Computed values

Bi2SnO5 in Cmc21; MACE-MPA-0 (machine-learned potential); V/N 16.6 Å³ per atom
Ti4RhAg in P4/mmm; r2SCAN meta-GGA; V/N 16.2 Å³ per atom
Sr2Ag in I4/mcm; PET-MAD-S 1.6 (machine-learned potential); V/N 37.9 Å³ per atom
BiAu₂Sr₂ in P4/mbm; DFT (PBEsol); V/N 27.6 Å³ per atom